DFT results

Q: What does LAK on r²SCAN geometries give for an O atom (bonded to 2 Ga and 1 Zn; to 2 Ga and 2 Zn without the defect; 3.20 Å from the defect) at an O vacancy holding one H (charge -1; as H on metal; the missing O was bonded to 1 Ga and 3 Zn; nearest metals Ga at 1.6 Å, Zn at 1.6 Å, Ga at 2.0 Å, Ga at 3.2 Å and Ga at 3.3 Å) in amorphous multicomponent oxide with In, Ga and Zn cations in a mole ratio of 1:3:2 (remark: such values missed their lab check; a learned potential made the glass; it may ionize in a larger cell; metals trap two of the electrons, and in HSE06 such forms are almost never as stable as charge +1)?
A: The quadrupole coupling C_Q of ¹⁷O is -3.54 MHz.

Q: What does r²SCAN+rVV10 give for Sc-doped polar orthorhombic Hf0.5Zr0.5O2 (Pca2₁) with Sc on 6.25% of cation sites and charge-compensating vacancies on 1.56% of O sites (epitaxially strained to the (001) plane of the polar phase at 0% biaxial strain, in its own lowest-energy orientation, single Hf15Zr15Sc2O63 SQS) (remark: not checked against measurements)?
A: The energy relative to the polar Pca21 film is 0.0 meV per formula unit.